Computed values

formula, space group, method, result
GdCr3(BO3)4, No. 155, r2SCAN+U, electric field gradient (EFG) Vzz at gadolinium nuclei -8.60 ×10²¹ V/m²; EFG asymmetry parameter η at the Gd site 0.00; magnitude of e²qQ/h at the Gd site 264 MHz; Gd NQR frequency ν_NQR (highest line) 132 MHz; electric field gradient (EFG) Vzz at chromium nuclei -0.90 ×10²¹ V/m²; EFG asymmetry parameter η at the Cr site 0.71
MnNi15Al4, No. 123, r2SCAN, electric field gradient (EFG) Vzz at manganese nuclei 0.16 ×10²¹ V/m²; EFG asymmetry parameter η at the Mn site 0.00; magnitude of e²qQ/h at the Mn site 1.29 MHz; Mn NQR frequency ν_NQR (highest line) 0.386 MHz
CaFeOSe, No. 62, r2SCAN, electric field gradient (EFG) Vzz at oxygen nuclei 2.65 ×10²¹ V/m²; EFG asymmetry parameter η at the O site 0.48; magnitude of e²qQ/h at the O site 1.64 MHz; O NQR frequency ν_NQR (highest line) 0.473 MHz; electric field gradient (EFG) Vzz at selenium nuclei -4.06 ×10²¹ V/m²; EFG asymmetry parameter η at the Se site 0.11
CaGe2, P63mc, r2SCAN, electric field gradient (EFG) Vzz at calcium nuclei 0.01 ×10²¹ V/m²
Ti2NbP, Pnma, r2SCAN, electric field gradient (EFG) Vzz at titanium nuclei -0.57 ×10²¹ V/m²; EFG asymmetry parameter η at the Ti site 0.85; magnitude of e²qQ/h at the Ti site 3.40 MHz; Ti NQR frequency ν_NQR (highest line) 0.671 MHz; electric field gradient (EFG) Vzz at niobium nuclei -2.64 ×10²¹ V/m²; EFG asymmetry parameter η at the Nb site 0.27
LiYbAs, No. 62, r2SCAN, electric field gradient (EFG) Vzz at lithium nuclei 0.04 ×10²¹ V/m²; electric field gradient (EFG) Vzz at arsenic nuclei 4.94 ×10²¹ V/m²; EFG asymmetry parameter η at the As site 0.06; magnitude of e²qQ/h at the As site 37.2 MHz; As NQR frequency ν_NQR (highest line) 18.6 MHz
C28H28CdCl2N8, No. 2, r2SCAN+rVV10, electric field gradient (EFG) Vzz at cadmium nuclei 5.46 ×10²¹ V/m²; EFG asymmetry parameter η at the Cd site 0.43; electric field gradient (EFG) Vzz at chlorine nuclei 5.45 ×10²¹ V/m²; EFG asymmetry parameter η at the Cl site 0.05; magnitude of e²qQ/h at the Cl site 10.8 MHz; Cl NQR frequency ν_NQR (highest line) 5.38 MHz
Ce6O5N, No. 12, r2SCAN, electric field gradient (EFG) Vzz at nitrogen nuclei -0.07 ×10²¹ V/m²; EFG asymmetry parameter η at the N site 0.43; magnitude of e²qQ/h at the N site 0.036 MHz; N NQR frequency ν_NQR (highest line) 0.031 MHz